DFT results

compound; symmetry; case; method; remark; substitution energy E_sub [eV]
iron niobium oxide (FeNbO4); C2/m; S_O center (site 2 of 4), substituted fraction x = 1/24; GGA-PBEsol; "not the ground state; doubtful: two programs disagree under PBEsol"; 3.10
Sn3S3Se2Te; P1; Sb_Te center, substituted fraction x = 1/4; rVV10; -; 0.04
stannite-type Cu2ZnSiTe4; -; S_Te center, substituted fraction x = 1/16; GGA-PBEsol; -; -0.56
CdZnSeTe; Pmn2_1; Ga_Zn center, substituted fraction x = 1/8; r²SCAN; -; 1.30
Mo3VSe7Te; Cm; As_Se center (site 3 of 5), substituted fraction x = 1/28; PET-OMat-S (machine-learned potential); doubtful: it includes the strain energy of another functional's geometry; 1.26
alpha-cristobalite SiO2; P41212; V substituting for Si, 1 in 8; GGA-PBEsol; -; 2.33
In7P2As4Sb; Cm; Ga_In center (site 7 of 7), substituted fraction x = 1/21; HSE; doubtful: it includes the strain energy of another functional's geometry; -0.08
CdZn2Te3; C2221; substitutional B on the Zn site (site 2 of 2), 1 in 8; GGA-PBEsol; doubtful: it relaxed to a cell whose proportions differ from the given one's by over 8%; 3.24
titanium phosphide (Ti5P3); P6_3/mcm; Ta_Ti center (5-fold site), substituted fraction x = 1/20; r²SCAN; -; 0.79
α-Mg2C3; -; Zn_C center (2-fold site), substituted fraction x = 1/24; vdW-DF2; doubtful: it includes the strain energy of another functional's geometry; 4.31
intermetallic ScRuPtSn; I-4m2; Sb_Sn center, substituted fraction x = 1/8; HSE; doubtful: it includes the strain energy of another functional's geometry; 0.23
intermetallic La2Rh3PdGa4; C222; Ge_Ga center (site 1 of 3), substituted fraction x = 1/12; r²SCAN; doubtful: it includes the strain energy of another functional's geometry; 0.00
Cs2WSBr5; I4mm; N_S center, substituted fraction x = 1/4; r2SCAN+SOC; doubtful: it includes the strain energy of another functional's geometry; 0.54
La3Rh2C2N3; I4/mmm; Si_C center, substituted fraction x = 1/10; GGA-PBEsol; -; -1.88
B2 TiRu; Pm-3m; Sn_Ti center, substituted fraction x = 1/16; HSE; doubtful: it includes the strain energy of another functional's geometry; 0.78
CaF2-type PtAl2; -; Cd_Pt center, substituted fraction x = 1/16; r²SCAN; doubtful; 3.21
ReO2F3; P2_1/c; W_Re center, substituted fraction x = 1/8; r2SCAN+rVV10; doubtful; -0.35
hafnium zirconium oxide (Hf3ZrO); R-3m; Sn_Zr center, substituted fraction x = 1/7; r2SCAN+SOC; doubtful: it includes the strain energy of another functional's geometry; 0.05
GaAl4PAs4; P1; Sb_As center (site 4 of 4), substituted fraction x = 1/12; HSE; -; 0.94
intermetallic IrAg2Zn5; C2/m; Pt_Ir center, substituted fraction x = 1/4; r2SCAN+rVV10; doubtful: it includes the strain energy of another functional's geometry; -0.59
gahnite (ZnAl2O4); -; P_O center, substituted fraction x = 1/16; r2SCAN+D4; -; 9.02
intermetallic TaW6Al; P4/mmm; Zn_Al center, substituted fraction x = 1/4; r²SCAN; -; 1.06
radium vanadium niobium oxide (Ra2VNbO6); I4/mmm; La_Ra center, substituted fraction x = 1/6; r²SCAN; not the ground state; -1.89
indium gallium aluminum arsenide (InGa4Al3As8); Pm; Hg_Al center (site 1 of 3), substituted fraction x = 1/6; GGA-PBEsol; -; 1.67
rubidium thorium lead sulfide (Rb2ThPbS4); P2/m; Sn_Pb center, substituted fraction x = 1/4; r2SCAN+rVV10+SOC; -; 0.32
intermetallic Nb3Ni; Pm-3n; Pt_Ni center, substituted fraction x = 1/8; r²SCAN; -; -1.56
GaAlNP; P-4m2; Sn substituting for Al, 1 in 8; r2SCAN+rVV10+SOC; -; 2.40
Li2NbOsO6; R-3; Ta substituting for Os, 1 in 4; GGA-PBEsol; "not the ground state; doubtful"; -6.90
Mg6LaCu2; P4/mmm; Ca substituting for Mg (site 2 of 3), 1 in 24; r²SCAN; -; 0.30
La2Sn2O7; Fd-3m; Ge substituting for O (next to 2 Sn), 1 in 28; GGA-PBEsol; -; 8.41
beta-WSi2; -; As_Si center, substituted fraction x = 1/18; MACE-MPA-0 (machine-learned potential); -; 1.51
ZrNi2Si2; P4/nmm; W substituting for Zr, 1 in 8; HSE; doubtful: it includes the strain energy of another functional's geometry; 3.66